First-principles data

monoclinic CrTiSiO5 (C2)
functional: r2SCAN+U
maximum local moment m_max: 2.45 μB
saturation magnetisation μ_0M_s: 0.00 T
ferromagnetic stabilization energy relative to the lowest competing magnetic order: -44 meV per magnetic atom

SrEuZr2O6 (Imm2)
functional: r2SCAN
maximum local moment m_max: 6.70 μB
saturation magnetisation μ_0M_s: 0.59 T
ferromagnetic stabilization energy relative to the lowest competing magnetic order: 2 meV per magnetic atom

cubic MnBe4Al (F-43m)
functional: r2SCAN
maximum local moment m_max: 2.87 μB
saturation magnetisation μ_0M_s: 0.00 T
abs(P(E_F)): 0.0 %
ferromagnetic stabilization energy relative to the lowest competing magnetic order: -159 meV per magnetic atom

hexagonal Ba2NiRhO6 (P6_3mc)
functional: r2SCAN+U
maximum local moment m_max: 1.63 μB
saturation magnetisation μ_0M_s: 0.00 T
ferromagnetic stabilization energy relative to the lowest competing magnetic order: -30.3 meV per magnetic atom

monoclinic Os2SiO4(PO4)2 (C2/c)
functional: r2SCAN
maximum local moment m_max: 1.23 μB
saturation magnetisation μ_0M_s: 0.00 T
ferromagnetic stabilization energy relative to the lowest competing magnetic order: -89 meV per magnetic atom

ZnGaCrO4 (Imma)
functional: r2SCAN+U
maximum local moment m_max: 2.45 μB
saturation magnetisation μ_0M_s: 0.00 T
ferromagnetic stabilization energy relative to the lowest competing magnetic order: -10 meV per magnetic atom

tetragonal ZnV2O4 (I4_1/a)
functional: r2SCAN+U
maximum local moment m_max: 1.50 μB
saturation magnetisation μ_0M_s: 0.00 T
ferromagnetic stabilization energy relative to the lowest competing magnetic order: -27 meV per magnetic atom
measured: ZnV2O4 (spinel): ordered moment = 0.6 μB (for V, approximate, below Néel temperature)

monoclinic PbCu2Br6 (P2_1)
functional: r2SCAN+rVV10
maximum local moment m_max: 0.48 μB
saturation magnetisation μ_0M_s: 0.00 T
ferromagnetic stabilization energy relative to the lowest competing magnetic order: -9 meV per magnetic atom

tetragonal Mn4NiIr3 (P4/mmm)
functional: r2SCAN
maximum local moment m_max: 3.52 μB
saturation magnetisation μ_0M_s: 0.00 T
abs(P(E_F)): 0.0 %
ferromagnetic stabilization energy relative to the lowest competing magnetic order: -86 meV per magnetic atom

monoclinic Cs4HgCrCl8 (C2/m)
functional: r2SCAN+U
remark: the magnetic order is undecided
maximum local moment m_max: 3.40 μB
saturation magnetisation μ_0M_s: 0.10 T
ferromagnetic stabilization energy relative to the lowest competing magnetic order: 0.0 meV per magnetic atom

tetragonal NpIr2Ge2 (P4/nmm)
functional: r2SCAN
maximum local moment m_max: 3.70 μB
saturation magnetisation μ_0M_s: 0.00 T
abs(P(E_F)): 0.0 %
ferromagnetic stabilization energy relative to the lowest competing magnetic order: -7 meV per magnetic atom

elpasolite K2NaCrF6
functional: r2SCAN+rVV10
maximum local moment m_max: 2.38 μB
saturation magnetisation μ_0M_s: 0.00 T
ferromagnetic stabilization energy relative to the lowest competing magnetic order: 0.0 meV per magnetic atom